We ran r2SCAN+rVV10 on Br1 Cs5 I4 in P4/m and found that its computed band gap is 4.52 eV.
When the copper zinc titanium selenide Cu$_{2}$ZnTiSe$_{4}$ in I$\bar{4}$2m is calculated with hybrid DFT (HSE06), the computed band gap is 1.39 eV.
When LuNi$_{4}$Cd intermetallic in F$\bar{4}$3m is calculated with DFT (r2SCAN), the computed band gap is 0.00 eV.
We ran DFT (PBE) on MgSO4 in I-4 and found that its computed band gap is 5.51 eV.
When the cadmium zinc sulfide CdZnS$_{2}$ in Pmc2$_{1}$ is calculated with r2SCAN+rVV10, the computed band gap is 1.98 eV.
When BaZrV2O8 in P-3m1 is calculated with hybrid DFT (HSE06), the computed band gap is 4.55 eV.
We ran hybrid DFT (HSE06) on BaCoS2 in Cmcm and found that its computed band gap is 2.98 eV.
We ran hybrid DFT (HSE06) on molybdenum(III) chloride in C2/m and found that its computed band gap is 3.65 eV.
When the potassium copper aluminum phosphide K$_{2}$CuAlP$_{2}$ in Ibam is calculated with DD-r2SCANH with spin-orbit coupling, the computed band gap is 2.02 eV.
We ran r2SCAN+U on the barium cobalt aluminum oxide BaCoAlO$_{4}$ in Pm and found that its computed band gap is 1.79 eV.
When the sodium copper aluminum phosphide Na$_{2}$CuAlP$_{2}$ in Ibam is calculated with hybrid DFT (HSE06), the computed band gap is 1.97 eV.
We ran DD-RSH-CAM on K2 Mg3 P4 Si1 in C222 and found that its computed band gap is 2.39 eV.